Relaxed structures from a DFT study of interstitial Li at the Si core of the 90° Shockley partial in SiC (F-43m)

They can include metastable forms and reference structures, such as a clean host or a free molecule. Learned potentials proposed many of the starting structures, and made any amorphous part.

The defect in the dipole's cell (C288LiSi288, charge -1), relaxed in r2SCAN:
577
Lattice="15.0888 -15.1411 0.0158 16.9147 15.1411 -0.0209 0 0 12.3218" pbc="T T T"
C 12.053 -10.418 0.009
Si 13.834 -9.777 0.009
C 8.443 -7.883 0.017
C 13.821 -7.884 0.006
C 15.644 -5.365 0.004
C 20.925 -5.379 0.005
Si 22.697 -4.784 0.021
Si 17.429 -4.73 0.002
C 22.752 -2.9 0.023
C 27.845 -2.919 0.006
C 17.537 -2.844 0
Si 2.863 -2.194 0.004
Si 14.042 -2.196 0.001
C 2.615 -0.307 0.029
C 14.302 -0.313 0.002
Si 0.807 0.323 0.002
Si 6.05 0.372 0.008
C 16.286 2.213 -0.004
C 27.267 2.155 0.005
Si 18.085 2.841 -0.007
Si 29.042 2.828 -0.007
Si 12.834 2.896 -0.002
C 18.158 4.734 -0.001
C 23.55 4.68 0.028
C 12.871 4.763 0.004
Si 19.951 5.349 0.003
Si 25.351 5.326 0.005
Si 14.636 5.374 0.001
C 9.341 7.242 -0.004
C 14.639 7.254 0.004
C 19.967 7.251 0.001
Si 11.106 7.851 0.018
Si 16.403 7.884 -0.001
Si 21.753 7.874 0.004
C 11.082 9.713 0.046
C 16.364 9.773 -0.005
C 21.718 9.782 -0.009
Si 12.827 10.353 0.005
Si 18.126 10.406 -0.009
C 18.027 12.297 -0.018
Si 14.469 12.906 -0.019
Si 10.928 0.494 0.134
Si 23.54 2.752 0.064
Si 24.52 -2.324 0.17
C 25.058 -0.501 0.605
Si 8.831 0.512 1.16
C 26.592 -0.496 1.316
C 13.052 -12.937 1.546
Si 14.812 -12.294 1.549
C 14.737 -10.407 1.548
C 20.031 -10.365 1.529
Si 16.504 -9.768 1.547
C 11.13 -7.891 1.547
C 16.489 -7.884 1.545
C 21.775 -7.88 1.536
Si 12.93 -7.254 1.549
Si 23.546 -7.292 1.549
Si 18.258 -7.246 1.542
C 12.968 -5.354 1.547
C 18.289 -5.368 1.542
Si 9.431 -4.708 1.514
Si 14.775 -4.727 1.544
Si 20.062 -4.749 1.545
C 20.148 -2.868 1.538
C 14.882 -2.838 1.546
C 9.411 -2.733 1.452
Si 16.698 -2.201 1.539
Si 11.364 -2.145 1.525
C 22.173 -0.382 1.489
C 16.942 -0.317 1.524
Si 18.763 0.312 1.496
Si 30.172 0.311 1.51
C 3.259 2.234 1.532
C 13.656 2.222 1.54
C 18.966 2.201 1.527
C 8.454 2.32 1.463
Si 15.435 2.849 1.539
Si 20.795 2.802 1.532
Si 4.983 2.909 1.515
Si 10.21 2.948 1.523
C 15.501 4.738 1.541
C 20.85 4.708 1.542
C 26.244 4.663 1.539
C 10.223 4.796 1.537
Si 6.698 5.406 1.506
Si 11.996 5.38 1.543
Si 17.28 5.365 1.54
C 22.666 7.25 1.549
C 17.293 7.259 1.54
Si 13.751 7.87 1.546
Si 19.071 7.885 1.54
C 13.715 9.748 1.548
C 19.041 9.786 1.535
Si 15.463 10.393 1.536
Si 20.815 10.424 1.535
C 15.37 12.279 1.523
Si 17.106 12.93 1.522
C 16.888 14.821 1.517
Si 11.13 -9.808 1.55
Si 7.543 -7.247 1.558
C 23.541 -5.445 1.558
C 7.544 -5.301 1.551
Si 25.29 -4.839 1.624
Li 7.54 -3.347 1.554
C 3.806 -2.815 1.553
Si 21.92 -2.27 1.552
Si 26.964 -2.332 1.554
Si 5.546 -2.108 1.572
C 11.768 -0.294 1.59
C 5.33 -0.241 1.609
Si 13.518 0.331 1.559
Si 3.471 0.354 1.561
Si 26.265 2.724 1.552
Si 22.654 5.322 1.568
C 11.991 7.243 1.555
C 25.263 -2.996 1.714
C 24.384 2.106 1.656
Si 23.918 0.231 1.868
C 9.115 -0.251 2.898
C 29.279 -0.338 3.01
Si 21.338 0.269 3.018
Si 27.4 0.262 2.962
Si 7.583 2.952 3.012
C 7.582 4.804 3.04
C 15.714 -12.926 3.088
Si 17.463 -12.282 3.092
C 12.049 -10.425 3.089
C 17.394 -10.401 3.086
Si 13.832 -9.781 3.087
Si 19.148 -9.756 3.08
C 8.442 -7.886 3.097
C 13.821 -7.889 3.086
C 19.129 -7.886 3.081
Si 15.605 -7.253 3.084
Si 20.893 -7.27 3.079
Si 10.243 -7.243 3.088
C 15.644 -5.366 3.084
C 20.901 -5.414 3.084
C 10.272 -5.315 3.081
Si 22.666 -4.844 3.091
Si 12.096 -4.706 3.09
Si 17.429 -4.73 3.082
C 22.675 -3.018 3.088
C 27.849 -2.905 3.101
C 12.169 -2.807 3.097
C 17.535 -2.847 3.079
C 6.62 -2.679 3.102
Si 2.856 -2.196 3.093
Si 14.037 -2.188 3.09
Si 19.322 -2.221 3.076
Si 8.681 -2.052 3.074
C 2.623 -0.306 3.086
C 14.309 -0.31 3.11
C 19.548 -0.334 3.055
Si 0.82 0.325 3.07
Si 16.113 0.321 3.084
Si 10.896 0.364 3.094
C 11.026 2.247 3.06
C 16.292 2.212 3.077
C 21.661 2.156 3.095
C 27.243 2.16 3.064
C 5.825 2.354 3.066
Si 18.091 2.838 3.072
Si 29.03 2.818 3.06
Si 12.804 2.857 3.076
C 12.853 4.738 3.083
C 18.163 4.734 3.077
C 23.548 4.679 3.128
Si 25.35 5.321 3.086
Si 9.347 5.4 3.072
Si 14.627 5.362 3.081
Si 19.957 5.351 3.082
C 14.633 7.245 3.084
C 9.339 7.253 3.081
C 19.974 7.258 3.08
Si 11.109 7.846 3.101
Si 16.399 7.879 3.08
Si 21.763 7.883 3.088
C 11.091 9.699 3.128
C 16.361 9.769 3.076
C 21.743 9.811 3.083
Si 12.827 10.356 3.093
Si 18.122 10.403 3.074
C 18.022 12.295 3.064
Si 14.464 12.915 3.055
Si 6.611 -4.701 3.157
Si 6.02 0.506 3.217
Si 23.53 2.754 3.185
Si 24.355 -2.348 3.267
C 23.847 -0.516 3.73
Si 8.114 0.523 4.255
C 22.307 -0.502 4.403
C 26.735 -0.384 4.547
C 8.442 2.328 4.548
C 13.037 -12.94 4.622
Si 14.806 -12.299 4.627
C 14.733 -10.411 4.628
C 20.03 -10.361 4.629
Si 11.148 -9.785 4.631
Si 16.501 -9.771 4.626
C 11.14 -7.88 4.626
C 16.486 -7.887 4.625
C 21.777 -7.878 4.619
Si 18.255 -7.25 4.622
Si 23.546 -7.282 4.636
Si 7.546 -7.25 4.646
Si 12.935 -7.249 4.625
C 12.974 -5.355 4.624
C 18.284 -5.374 4.623
C 23.543 -5.428 4.643
Si 20.057 -4.762 4.621
Si 9.372 -4.669 4.625
Si 14.778 -4.728 4.626
C 20.134 -2.891 4.619
C 3.804 -2.834 4.623
C 14.889 -2.843 4.624
C 9.424 -2.735 4.638
Si 21.903 -2.326 4.61
Si 26.958 -2.275 4.631
Si 16.7 -2.201 4.619
Si 5.567 -2.146 4.638
C 16.945 -0.318 4.62
Si 3.419 0.338 4.645
Si 13.454 0.342 4.645
Si 18.744 0.315 4.602
Si 30.151 0.308 4.57
C 3.255 2.23 4.62
C 13.646 2.224 4.62
C 18.954 2.206 4.616
Si 15.433 2.846 4.617
Si 20.776 2.817 4.62
Si 26.336 2.803 4.637
Si 4.979 2.914 4.619
Si 10.204 2.905 4.598
C 15.499 4.736 4.62
C 20.843 4.719 4.627
C 26.279 4.707 4.622
C 10.219 4.769 4.608
Si 22.647 5.333 4.649
Si 6.699 5.404 4.592
Si 11.99 5.37 4.625
Si 17.28 5.362 4.618
C 11.989 7.236 4.637
C 17.292 7.255 4.619
C 22.665 7.253 4.631
Si 13.75 7.865 4.626
Si 19.069 7.881 4.621
C 13.717 9.74 4.627
C 19.033 9.778 4.615
Si 15.462 10.394 4.615
Si 20.804 10.416 4.623
C 15.369 12.284 4.602
Si 17.107 12.931 4.602
C 16.889 14.823 4.583
C 7.553 -5.317 4.651
Si 25.299 -4.827 4.683
C 25.278 -2.976 4.739
Si 11.322 -2.149 4.661
C 5.166 -0.283 4.679
C 11.589 -0.266 4.694
C 24.556 2.139 4.741
Si 24.987 0.257 4.953
C 7.829 -0.28 5.96
Si 21.511 0.259 6.048
Si 8.329 -2.133 6.102
C 19.638 -0.337 6.101
C 29.362 -0.341 6.125
Si 27.566 0.261 6.081
C 21.692 2.157 6.137
C 5.876 2.258 6.142
Si 7.592 2.939 6.102
C 7.58 4.793 6.127
Si 9.348 5.389 6.147
C 18.03 12.298 6.146
Si 14.469 12.906 6.143
C 15.709 -12.927 6.169
Si 17.457 -12.282 6.171
C 12.054 -10.418 6.171
C 17.394 -10.397 6.167
Si 13.834 -9.778 6.17
Si 19.146 -9.738 6.161
C 8.445 -7.889 6.181
C 13.821 -7.885 6.168
C 19.135 -7.868 6.162
Si 15.606 -7.251 6.166
Si 20.904 -7.25 6.16
Si 10.241 -7.246 6.166
C 15.644 -5.365 6.166
C 20.925 -5.379 6.165
C 10.272 -5.331 6.152
Si 22.697 -4.784 6.182
Si 6.6 -4.7 6.184
Si 12.097 -4.714 6.164
Si 17.429 -4.73 6.163
C 22.752 -2.9 6.184
C 27.845 -2.919 6.167
C 6.53 -2.804 6.166
C 12.206 -2.826 6.164
C 17.538 -2.844 6.16
Si 2.872 -2.196 6.173
Si 14.043 -2.197 6.164
Si 19.334 -2.217 6.151
C 2.617 -0.308 6.191
C 14.303 -0.314 6.164
Si 0.81 0.323 6.164
Si 16.102 0.325 6.151
Si 6.054 0.365 6.176
C 16.286 2.213 6.158
C 27.267 2.155 6.166
C 11.078 2.344 6.152
Si 18.085 2.841 6.154
Si 23.541 2.752 6.225
Si 29.042 2.828 6.154
Si 12.834 2.897 6.16
C 18.159 4.735 6.16
C 23.551 4.679 6.19
C 12.871 4.764 6.165
Si 25.352 5.325 6.167
Si 14.636 5.374 6.162
Si 19.953 5.351 6.165
C 9.34 7.243 6.157
C 14.639 7.254 6.166
C 19.97 7.253 6.163
Si 11.106 7.851 6.179
Si 16.403 7.885 6.16
Si 21.757 7.883 6.169
C 11.082 9.713 6.207
C 16.363 9.774 6.156
C 21.732 9.789 6.159
Si 12.827 10.353 6.166
Si 18.125 10.407 6.155
Si 24.52 -2.324 6.331
Si 10.925 0.496 6.298
C 25.057 -0.501 6.766
Si 8.826 0.507 7.323
C 26.592 -0.496 7.477
C 9.414 -2.736 7.607
C 22.173 -0.382 7.65
C 8.453 2.32 7.624
C 13.052 -12.937 7.707
Si 14.813 -12.294 7.71
C 14.737 -10.407 7.709
C 20.031 -10.365 7.689
Si 11.13 -9.806 7.712
Si 16.504 -9.768 7.708
C 11.13 -7.889 7.708
C 16.489 -7.885 7.706
C 21.775 -7.879 7.697
Si 12.929 -7.253 7.71
Si 23.546 -7.292 7.71
Si 7.545 -7.238 7.719
Si 18.258 -7.246 7.703
C 12.966 -5.355 7.708
C 18.29 -5.368 7.703
C 23.541 -5.445 7.719
C 7.552 -5.302 7.71
Si 9.371 -4.664 7.672
Si 14.773 -4.727 7.705
Si 20.063 -4.749 7.706
C 20.148 -2.868 7.699
C 3.826 -2.813 7.715
C 14.884 -2.839 7.708
Si 21.92 -2.27 7.713
Si 26.964 -2.332 7.715
Si 16.698 -2.201 7.7
Si 5.611 -2.143 7.728
Si 11.349 -2.149 7.685
C 11.767 -0.296 7.75
C 16.943 -0.317 7.686
Si 3.481 0.346 7.722
Si 13.514 0.329 7.72
Si 18.763 0.312 7.657
Si 30.173 0.311 7.671
C 3.261 2.23 7.692
C 13.655 2.221 7.701
C 18.966 2.201 7.688
Si 26.266 2.724 7.713
Si 15.435 2.849 7.7
Si 20.795 2.803 7.693
Si 4.983 2.908 7.675
Si 10.208 2.947 7.684
C 15.501 4.738 7.702
C 20.85 4.71 7.703
C 26.245 4.661 7.7
C 10.223 4.796 7.698
Si 22.655 5.325 7.729
Si 6.697 5.407 7.666
Si 11.995 5.379 7.704
Si 17.281 5.366 7.701
C 11.991 7.243 7.716
C 17.294 7.26 7.701
C 22.669 7.25 7.71
Si 13.751 7.87 7.707
Si 19.073 7.888 7.701
C 13.714 9.748 7.709
C 19.042 9.787 7.696
Si 15.462 10.393 7.697
Si 20.82 10.429 7.696
C 15.371 12.279 7.684
Si 17.108 12.93 7.684
C 16.888 14.821 7.678
Si 25.29 -4.839 7.785
C 5.338 -0.256 7.771
C 24.384 2.105 7.817
C 25.263 -2.996 7.875
Si 23.918 0.23 8.029
C 9.101 -0.274 9.05
Si 27.4 0.262 9.123
C 15.715 -12.926 9.249
C 12.049 -10.425 9.249
C 17.395 -10.402 9.247
Si 13.832 -9.781 9.248
Si 19.148 -9.756 9.24
C 13.822 -7.889 9.247
C 19.129 -7.886 9.242
Si 15.605 -7.253 9.245
Si 20.893 -7.27 9.24
Si 10.239 -7.233 9.244
C 15.644 -5.367 9.244
C 20.901 -5.414 9.245
C 10.26 -5.306 9.232
Si 12.085 -4.705 9.246
Si 17.429 -4.73 9.243
Si 6.653 -4.64 9.246
C 22.675 -3.018 9.249
C 17.536 -2.847 9.24
Si 2.866 -2.197 9.246
Si 14.035 -2.189 9.249
Si 19.322 -2.221 9.237
Si 8.609 -2.102 9.168
C 2.625 -0.306 9.246
C 19.548 -0.334 9.216
C 29.279 -0.338 9.171
Si 0.822 0.324 9.23
Si 16.112 0.321 9.245
Si 21.338 0.269 9.179
Si 10.881 0.352 9.249
C 11.022 2.241 9.219
C 16.293 2.212 9.238
C 27.243 2.16 9.225
C 5.824 2.355 9.226
Si 18.092 2.84 9.233
Si 29.03 2.818 9.22
Si 12.8 2.854 9.236
Si 7.582 2.955 9.17
C 12.852 4.736 9.243
C 18.165 4.736 9.238
C 7.581 4.806 9.2
Si 25.351 5.322 9.246
Si 9.346 5.401 9.233
Si 14.626 5.361 9.242
Si 19.96 5.355 9.242
C 14.632 7.244 9.245
C 9.339 7.253 9.242
C 19.979 7.264 9.24
Si 16.399 7.88 9.24
Si 21.771 7.899 9.244
C 16.361 9.77 9.236
C 21.763 9.827 9.235
Si 18.122 10.404 9.232
C 18.027 12.296 9.224
Si 14.464 12.915 9.216
Si 17.464 -12.283 9.251
C 8.444 -7.89 9.255
Si 22.666 -4.843 9.252
C 27.848 -2.905 9.262
C 12.172 -2.807 9.254
C 6.647 -2.672 9.252
C 14.308 -0.311 9.271
C 21.661 2.157 9.256
Si 23.531 2.755 9.346
C 23.548 4.679 9.289
Si 11.109 7.846 9.262
C 11.091 9.699 9.289
Si 12.826 10.356 9.254
Si 24.354 -2.348 9.428
Si 6.017 0.506 9.37
C 23.847 -0.516 9.891
Si 8.114 0.526 10.394
C 22.307 -0.502 10.564
C 26.735 -0.383 10.708
Si 30.151 0.308 10.73
C 8.442 2.329 10.705
C 16.889 14.823 10.743
C 13.037 -12.94 10.782
Si 14.806 -12.299 10.787
C 14.733 -10.41 10.789
C 20.029 -10.361 10.79
Si 11.148 -9.784 10.79
Si 16.501 -9.771 10.786
C 11.14 -7.879 10.782
C 16.486 -7.887 10.786
C 21.777 -7.878 10.781
Si 18.255 -7.25 10.783
Si 23.546 -7.282 10.797
Si 7.546 -7.246 10.793
Si 12.935 -7.249 10.784
C 12.973 -5.355 10.78
C 18.284 -5.374 10.784
C 23.543 -5.428 10.805
C 7.554 -5.312 10.781
Si 20.056 -4.762 10.783
Si 25.299 -4.827 10.844
Si 9.37 -4.668 10.777
Si 14.777 -4.727 10.785
C 20.134 -2.891 10.781
C 3.808 -2.832 10.784
C 14.888 -2.843 10.784
C 9.42 -2.734 10.76
Si 21.903 -2.326 10.771
Si 26.958 -2.275 10.792
Si 16.7 -2.201 10.78
Si 5.572 -2.142 10.777
Si 11.317 -2.149 10.806
C 5.165 -0.281 10.838
C 16.945 -0.318 10.781
Si 3.418 0.338 10.804
Si 13.452 0.342 10.803
Si 18.744 0.316 10.763
C 3.255 2.23 10.781
C 13.645 2.223 10.78
C 18.954 2.206 10.777
Si 15.433 2.846 10.777
Si 20.776 2.817 10.781
Si 26.336 2.804 10.798
Si 4.979 2.915 10.777
Si 10.203 2.903 10.756
C 15.499 4.736 10.781
C 20.843 4.72 10.787
C 26.279 4.708 10.783
C 10.219 4.768 10.768
Si 22.647 5.334 10.808
Si 6.699 5.405 10.753
Si 11.99 5.369 10.786
Si 17.28 5.362 10.779
C 11.989 7.235 10.798
C 17.292 7.256 10.78
C 22.665 7.255 10.79
Si 13.75 7.864 10.787
Si 19.07 7.882 10.779
C 13.717 9.74 10.788
C 19.035 9.779 10.772
Si 15.462 10.394 10.775
Si 20.807 10.419 10.766
C 15.369 12.285 10.762
Si 17.107 12.931 10.76
C 25.278 -2.976 10.9
C 11.586 -0.267 10.851
C 24.556 2.139 10.902
Si 24.987 0.257 11.114
C 7.828 -0.261 12.11
Si 8.362 -2.074 12.175
Si 21.511 0.259 12.209
Si 27.566 0.262 12.242
C 15.708 -12.926 12.33
Si 17.456 -12.28 12.331
C 17.393 -10.396 12.328
Si 19.146 -9.738 12.322
C 19.135 -7.868 12.323
Si 10.244 -7.254 12.322
Si 15.606 -7.251 12.327
Si 20.904 -7.25 12.322
C 10.283 -5.338 12.302
Si 6.573 -4.742 12.28
Si 12.106 -4.714 12.32
C 6.53 -2.802 12.319
C 12.199 -2.825 12.32
Si 19.333 -2.217 12.312
C 19.638 -0.337 12.262
C 29.362 -0.341 12.286
Si 16.102 0.325 12.311
C 21.692 2.157 12.298
C 5.875 2.261 12.303
C 11.077 2.343 12.313
Si 7.593 2.939 12.26
C 7.58 4.793 12.287
Si 9.348 5.389 12.307
